First-principles data

## GdLaO<sub>2</sub>Br<sub>2</sub> (P4mm)
r2SCAN+rVV10 results
volume per atom: 20.6 A^3/atom

## Ba<sub>2</sub>YRu<sub>0.5</sub>Ir<sub>0.5</sub>O<sub>6</sub> (Fm-3m), randomly substituted solid solution
r²SCAN results
volume per atom: 14.6 A^3/atom

## La<sub>4</sub>GeSe<sub>3</sub> (I4/mmm)
r2SCAN+rVV10 results
volume per atom: 28.8 A^3/atom

## gallium aluminum phosphide GaAlP<sub>2</sub> (R3m)
r²SCAN results
volume per atom: 20.4 A^3/atom